crystal, system, functional, remark, result
"amorphous multicomponent oxide with In, Ga and Zn cations in a mole ratio of 1:3:6", "O atom (bonded to 2 In and 1 Zn at 1.90 to 2.11 Å), quenched sample no. 3, free of defects", r2SCAN meta-GGA, such values missed their lab check; a learned potential made the glass, C_Q(¹⁷O) 5.98 MHz; electric-field-gradient (EFG) asymmetry η 0.52
"amorphous multicomponent oxide with In, Ga and Zn cations in a mole ratio of 4:2:3", "O atom (bonded to 1 In, 1 Ga and 1 Zn; 4.00 Å from the defect) at interstitial H (charge -1; as a hydroxyl; nearest metals In at 2.3 Å, In at 2.5 Å, Zn at 2.5 Å, In at 2.6 Å and In at 2.8 Å)", r2SCAN meta-GGA, "such values missed their lab check; a learned potential made the glass; metals trap two of the electrons, and in HSE06 such forms are almost never as stable as charge +1", C_Q(¹⁷O) 4.75 MHz; electric-field-gradient (EFG) asymmetry η 0.77
low-density amorphous InGaZnO4 (4.75 g/cm³), "O atom (bonded to 4 In; 3.87 Å from the defect) at interstitial H (charge +1; as a hydroxyl; nearest metals In at 2.6 Å, In at 2.6 Å, In at 3.0 Å, Ga at 3.0 Å and Zn at 3.3 Å)", r2SCAN meta-GGA, such values missed their lab check; a learned potential made the glass, C_Q(¹⁷O) 2.23 MHz; electric-field-gradient (EFG) asymmetry η 0.46
a-Ga-Zn-O (cation ratio Ga:Zn = 1:1), "O atom (bonded to 3 Ga; 3.57 Å from the defect) at interstitial H (charge +1; as a hydroxyl; nearest metals Ga at 2.3 Å, Zn at 2.3 Å, Ga at 2.4 Å, Ga at 2.6 Å and Zn at 2.8 Å)", HSE06 on r2SCAN geometries, such values missed their lab check; a learned potential made the glass, C_Q(¹⁷O) 6.14 MHz
amorphous In-Ga-Zn oxide (In:Ga:Zn = 2:2:1), "O atom (bonded to 2 Ga and 1 Zn at 1.82 to 1.95 Å), defect-free, quenched sample 5", LAK on r2SCAN geometries, such values missed their lab check; a learned potential made the glass, C_Q(¹⁷O) 5.24 MHz
"amorphous multicomponent oxide with In, Ga and Zn cations in a mole ratio of 1:3:2", "O atom (bonded to 1 In and 2 Ga; 2.69 Å from the defect) at an O vacancy holding two H (charge 0; as two H on metals; the missing O was bonded to 2 In, 1 Ga and 1 Zn; nearest metals In at 1.6 Å, Ga at 1.8 Å, Zn at 2.7 Å, In at 3.3 Å and Ga at 3.8 Å)", r2SCAN meta-GGA, such values missed their lab check; a learned potential made the glass; the structure isn't a minimum in HSE06; includes a lasting rearrangement of the glass, C_Q(¹⁷O) 4.13 MHz; electric-field-gradient (EFG) asymmetry η 0.78
amorphous In-Ga-Zn oxide (In:Ga:Zn = 1:1:4), "O atom (bonded to 1 In and 3 Zn; 3.95 Å from the defect) at an O vacancy (charge +2; the missing O was bonded to 1 In and 3 Zn; nearest metals Zn at 2.0 Å, Zn at 2.3 Å, In at 2.4 Å, Zn at 2.6 Å and Zn at 3.3 Å)", HSE06 on r2SCAN geometries, such values missed their lab check; a learned potential made the glass, C_Q(¹⁷O) -2.50 MHz
a-In-Ga-O (cation ratio In:Ga = 1:2), "O atom (bonded to 2 In and 1 Ga at 1.85 to 2.14 Å), quenched sample no. 1, free of defects", LAK on r2SCAN geometries, such values missed their lab check; a learned potential made the glass, C_Q(¹⁷O) 3.89 MHz
a-In-Zn-O (cation ratio In:Zn = 1:1), "O atom (bonded to 2 In and 2 Zn at 2.06 to 2.41 Å), quenched sample no. 1, free of defects", r2SCAN meta-GGA, such values missed their lab check; a learned potential made the glass, C_Q(¹⁷O) -1.41 MHz; electric-field-gradient (EFG) asymmetry η 0.39
"amorphous multicomponent oxide with In, Ga and Zn cations in a mole ratio of 1:1:2", "O atom (bonded to 2 In, 1 Ga and 1 Zn; 2.65 Å from the defect) at interstitial H (charge -1; as H on metal; nearest metals Zn at 1.5 Å, In at 2.0 Å, In at 3.3 Å, Zn at 3.6 Å and In at 3.7 Å)", LAK on r2SCAN geometries, such values missed their lab check; a learned potential made the glass; usually not the lowest form at this charge; includes a lasting rearrangement of the glass, C_Q(¹⁷O) 3.29 MHz
"amorphous multicomponent oxide with In, Ga and Zn cations in a mole ratio of 3:1:1", "O atom (bonded to 2 In and 1 Zn; 3.64 Å from the defect) at interstitial H (charge +1; as a hydroxyl; nearest metals In at 2.6 Å, In at 2.7 Å, Zn at 2.9 Å, In at 2.9 Å and In at 3.1 Å)", LAK on r2SCAN geometries, such values missed their lab check; a learned potential made the glass, C_Q(¹⁷O) 4.19 MHz
amorphous In-Ga oxide (In:Ga = 3:1), "O atom (bonded to 2 In and 1 Ga; 3.50 Å from the defect) at an O vacancy holding one H (charge -1; as H on metal; the missing O was bonded to 3 In and 1 Ga; nearest metals Ga at 1.3 Å, In at 1.7 Å, In at 2.6 Å, In at 2.6 Å and In at 3.7 Å)", r2SCAN meta-GGA, "such values missed their lab check; a learned potential made the glass; metals trap two of the electrons, and in HSE06 such forms are almost never as stable as charge +1", C_Q(¹⁷O) 5.59 MHz; electric-field-gradient (EFG) asymmetry η 0.37